crystal & symmetry & case & theory & remark & result \\
\hline
Ag$_{2}$CuAlTe$_{4}$ & C2 & - & DFT (r2SCAN) & - & density of states within about 0.4 eV of the Fermi level 0.557 states/eV per atom \\
YNiGe$_{3}$ & Cmmm & - & DFT (PBEsol) & - & density of states within about 0.2 eV of the Fermi level 0.290 states/eV per atom \\
In3NP2 & Cm & neutral In vacancy (site 4 of 6), 36-atom cell, from the pure elements & SCAN+rVV10 & doubtful: it includes the strain energy of another functional's geometry & defect formation energy 2.85 eV \\
K2ZrTaO6 & Fm-3m & neutral N interstitial, 30-atom cell & r2SCAN+SOC & - & density of states within about 0.4 eV of the Fermi level 0.086 states/eV per atom \\
Zr$_{2}$InS$_{4}$ & P2/m & neutral S vacancy (V$_{\mathrm{S}}$) (site 1 of 2), 28-atom host supercell & DFT (r2SCAN) & - & mean outward shift of the defect site's first shell of neighbours 0.359 Å; largest shift of a host atom 0.386 Å \\
La$_{5}$SnTe$_{4}$ & I4/m & Y-on-La substitution (Y$_{\mathrm{La}}$) (next to 1 Sn and 5 Te), 1 out of 15 & DFT (r2SCAN) & - & density of states within about 0.4 eV of the Fermi level 0.549 states/eV per atom \\
V$_{3}$CrMn & Cmcm & (001) surface plane, 8.1 Å thick & hybrid DFT (HSE06) & - & computed band gap 0.00 eV \\
NbFeS5 & P21/m & sheet, 2 layers & hybrid DFT (HSE06) & doubtful: the cells may be in different spin or electronic states, so their differences needn't come from the stated change & net moment 0.21 μB/atom \\
LaH2Cl & - & neutral H vacancy (6-fold site) in a sheet, 72-atom cell & DFT (PBEsol) & - & electron affinity 4.00 eV \\
Li$_{5}$HF$_{4}$ & R-3m & S-on-F substitution (S$_{\mathrm{F}}$) (site 1 of 2), 1 out of 16 & AM05 & - & net spin moment of the cell 1 μB; largest spin moment on one atom 0.542 μB \\
Ti$_{2}$Cl$_{3}$I$_{3}$ & Amm2 & neutral Xe interstitial (Xe$_{\mathrm{i}}$), 32-atom host supercell & BEEF-vdW & - & density of states within about 0.4 eV of the Fermi level 0.864 states/eV per atom; spin polarisation near the Fermi level 7.85 %; net spin moment of the cell 0.486 μB; largest spin moment on one atom 0.090 μB \\
LaS$_{2}$ & Immm & - & G0W0+BSE & - & refractive index at 589 nm with excitons 2.507 \\